Calculated properties

Cd1 P6 Si42 Zn6 (P-31m, trigonal) / r2SCAN+rVV10 / net magnetic moment μ 0.00 μB/atom
indium niobium oxide (In₅Nb₁₂O₃₂) (P2/m, monoclinic) / r²SCAN / net magnetic moment μ 0.00 μB/atom
Ba-La-Cu-Au compound BaLa₃Cu₂₀Au₄ (Pm, monoclinic) / PBEsol / net magnetic moment μ 0.00 μB/atom
Ag1 As7 Bi1 Cu23 S32 (P-42m, tetragonal) / r2SCANh / net magnetic moment μ 0.00 μB/atom
Fe3CoCu2 (Pmma) / r²SCAN (remark: the magnetic order is undecided) / net magnetic moment μ 0.00 μB/atom
Ga1 Hf5 N40 Zn18 Zr15 (P1, triclinic) / r²SCAN / net magnetic moment μ 0.00 μB/atom
Cr3 Li3 Mg2 O16 Si4 (C2/m, monoclinic) / r2SCAN+U (remark: the magnetic order is undecided) / net magnetic moment μ 0.11 μB/atom
cesium protactinium oxide (CsPaO₃) (Pm-3m, cubic) / r²SCAN / net magnetic moment μ 0.00 μB/atom
Cl3 Ga7 H3 P7 (Pmn2₁, orthorhombic) / r2SCAN+rVV10 / net magnetic moment μ 0.00 μB/atom
Cd1 Li2 Si1 Te4 (Pmn2₁, orthorhombic) / HSE06+D3 / net magnetic moment μ 0.00 μB/atom
platinum bismuth antimonide (PtBiSb) (P3m1, trigonal) / r2SCAN+D4 / net magnetic moment μ 0.00 μB/atom
Cu7 Hf1 N16 Ta7 Tc1 (C2/m, monoclinic) / r²SCAN / net magnetic moment μ 0.00 μB/atom
BaNiP (P63/mmc) / r²SCAN / net magnetic moment μ 0.00 μB/atom
Li3 Rb3 S5 Te1 Zn3 (Imm2, orthorhombic) / r2SCAN+rVV10 / net magnetic moment μ 0.00 μB/atom
cadmium platinum oxide (Cd₄PtO₆) (R-3c, rhombohedral) / r²SCAN / net magnetic moment μ 0.00 μB/atom
Ta-Ag-Al compound TaAg₅₅Al₈ (P4/mmm, tetragonal) / r²SCAN / net magnetic moment μ 0.00 μB/atom
Sc-Fe-Ru-Al compound Sc₂Fe₂RuAl (C2/m, monoclinic) / r²SCAN (remark: the magnetic order is undecided) / net magnetic moment μ 0.00 μB/atom
Y2Te3 (R-3m) / r2SCAN+D4 / net magnetic moment μ 0.00 μB/atom
iron nickel boride (FeNi₂B) (Pnma, orthorhombic) / r²SCAN / net magnetic moment μ 0.82 μB/atom
Ag1 Al1 Mg1 O4 Zn1 (Pc, monoclinic) / r²SCAN / net magnetic moment μ 0.00 μB/atom
Li20Al4H7F25 (Cm) / r²SCAN / net magnetic moment μ 0.00 μB/atom
MnGa2O4 (R-3) / r2SCAN+U (remark: the magnetic order is undecided) / net magnetic moment μ 0.71 μB/atom
GeMoSi2Te3O2F16 (C2) / r2SCAN+D4 / net magnetic moment μ 0.00 μB/atom
LiBa3AlSb2Se2 (P2/m) / r²SCAN / net magnetic moment μ 0.00 μB/atom